Computed values

r2SCAN run on (10-1) monoclinic Sr2Cu2NpS5 surface in C2/m finished: surface energy = 0.40 J m⁻²
HSE06 run on monoclinic GeSeS in P21/c finished: calculated band gap = 2.90 eV
r2SCAN run on (11-23) rhombohedral Ti3ON surface in R3c finished: surface energy = 1.96 J m⁻²
r2SCAN+rVV10 run on (102) tetragonal MgGa2SiN4 surface in I-42m finished: surface energy = 2.40 J m⁻²
r2SCAN run on (001) orthorhombic yttrium nickelate perovskite surface finished: WF = 5.54 eV
a model fitted to full electron-phonon transport (PBEsol, on bands fitted to HSE06's) run on triclinic BaSi7P10 in P1 finished: peak directionally averaged thermoelectric power factor for electrons, predicted by a model fit to full matrix elements = 12 μW/(cm K²)
r2SCAN run on Ba11Mg8Bi14 in C2/m finished: V/N = 36.8 Å^3/atom
r2SCAN+U run on monoclinic gallium orthovanadate (GaVO4) in C2/m finished: crystal density = 4.36 g cm⁻³, energy relative to competing phases = 16 meV atom⁻¹
r2SCAN run on tetragonal Y5SbTe4 in I4/mmm finished: net spin moment = 0.00 Bohr magnetons per atom
a fit to the RPA's screening (on r2SCAN's bands) run on α-calcium pentafluoroaluminate in C2/c finished: inverse range of the dielectric screening = 1.47 Å⁻¹
Meep, on r2SCAN run on cubic Zr4BN3 in Pm-3m finished: extinction ratio of the wire-grid polariser at a wavelength of 365 nm = 16.2 dB, wire grid polarizer transmission (365 nm) = 67 %
r2SCAN run on (031) orthorhombic Y3Pt surface in Pnma finished: surface energy = 1.06 J m⁻²